compound	symmetry	case	theory	remark	result	lab value
ZrPt2Se6	#12	-	evGW0@PBEsol	-	calculated energy gap 1.1 eV	-
C3O2	#64	-	DFT-r2SCAN	doubtful: it includes the strain energy of another functional's geometry	ΔH_f -0.3 eV/atom	-
SnO	I4/m	-2.4% biaxial strain in the (100) plane	r²SCAN+rVV10	-	cell length c 3.181 Å; density 5.395 g cm⁻³; average nearest-neighbor distance 2.105 Å; minimum distance from O to its nearest neighbors 2.102 Å; longest O–X distance (X = first-shell neighbor) 2.120 Å; ε_zz (z normal to the (100) plane) 2.389 %	unstrained SnO (P4/nmm): density 6.45 g/cm³ (given as specific gravity)
RuCoCu2Al2	#42	-	PET-OMat-S (machine-learned potential)	doubtful: it relaxed to a cell whose proportions differ from the given one's by over 8%	mean atomic volume 13 Å3/atom	-